Simulation summary

Calculations on tetragonal Sr4BiNTe [No. 107] with r2SCAN+rVV10 and r2SCAN (remark: signs depend on the cell's orientation) yield an e15 of 0.20 C m⁻², an e31 of -0.40 C m⁻² and an e33 of 0.99 C m⁻². Calculations on tetragonal Ag2BeSnS4 [No. 121] with r2SCAN (remark: signs depend on the cell's orientation) yield an e14 of 0.20 C m⁻² and an e36 of 0.14 C m⁻². Calculations on MgBe2Se3 [Cc] with r2SCAN (remark: signs depend on the cell's orientation) yield an e31 of -0.05 C m⁻², an e32 of -0.02 C m⁻², an e33 of -0.02 C m⁻² and an e35 of -0.04 C m⁻². With r2SCAN and PBEsol+U, we obtain for monoclinic Cu4FeGe2S7 [No. 5] (remark: signs depend on the cell's orientation) an e34 of 0.04 C m⁻² and an e36 of 0.03 C m⁻².